Simulation summary

We ran r2SCAN meta-GGA on In<sub>8</sub>AuSr<sub>2</sub> (space group P4/mmm, No. 123) and found that its volume is 26.8 Å³/atom.
We ran r²SCAN+rVV10 on InK<sub>2</sub>AsCl<sub>6</sub> (space group R3, No. 146) and found that its electron effective mass is 0.66 m_e.
When Pu<sub>3</sub>RbF<sub>10</sub> (space group Fm-3m, No. 225) is calculated with r2SCAN meta-GGA, the energy above hull is 43 meV/atom, the cohesive energy is 5.35 eV/atom and the density is 7.49 g/cm³.
We ran r2SCAN meta-GGA on CaY2ScSe4 (space group P2/m) (remark: metallic, and in good metals electrons carry most of the heat) and found that its bulk over shear modulus is 1.76, its longitudinal sound speed is 5.06 km/s, its transverse sound speed is 2.88 km/s, its mean sound speed is 3.20 km/s, its Debye temperature is 333 K and its minimum lattice thermal conductivity is 0.74 W/(m K).